{"compound": "CoNiSi4", "space_group": "R-3m", "system": "As_Si center (4-fold site), 1 out of 16", "method": "DFT (PBE)", "average DOS within approximately ±0.4 eV of the Fermi level [states/eV per atom]": 0.219}
{"compound": "Hf4CN3", "space_group": "Cmmm", "system": "B_N center (site 1 of 2), 16.7% B doping", "method": "DFT (PBEsol)", "average DOS within approximately ±0.4 eV of the Fermi level [states/eV per atom]": 0.228}
{"compound": "CoPt3Cu2", "space_group": "P3m1", "system": "Ir substituting for Pt (next to 3 Co and 9 Pt), 8.33% Ir", "method": "DFT (PBEsol)", "average DOS within approximately ±0.4 eV of the Fermi level [states/eV per atom]": 0.780, "electron spin polarization in an energy window around EF [%]": -28.24, "M_tot per cell [Bohr magnetons]": 8.701, "largest local magnetic moment (spin contribution) [Bohr magnetons]": 1.864}
{"compound": "In3Al3P3Sb2As", "space_group": "Pmm2", "method": "DFT-LDA", "average DOS within approximately ±0.4 eV of the Fermi level [states/eV per atom]": 0.049}
{"compound": "IrCoAl2", "space_group": "P4/mmm", "system": "neutral Ir_Co center, 32-site supercell", "method": "DFT (PBEsol)", "average DOS within approximately ±0.4 eV of the Fermi level [states/eV per atom]": 0.299, "electron spin polarization in an energy window around EF [%]": 12.04, "M_tot per cell [Bohr magnetons]": 1.557, "largest local magnetic moment (spin contribution) [Bohr magnetons]": 0.285}
{"compound": "HfGe2", "space_group": "Cmcm", "system": "neutral Hf interstitial, 30-atom cell", "method": "optB88-vdW", "average DOS within approximately ±0.4 eV of the Fermi level [states/eV per atom]": 0.328}
{"compound": "Sn3Ge5", "space_group": "R3m", "method": "DFT-LDA", "average DOS within approximately ±0.4 eV of the Fermi level [states/eV per atom]": 0.087}
{"compound": "FeCo2Ni", "space_group": "P4/mmm", "method": "DFT (PBEsol)", "remark": "doubtful", "average DOS within approximately ±0.4 eV of the Fermi level [states/eV per atom]": 0.951, "electron spin polarization in an energy window around EF [%]": -49.43}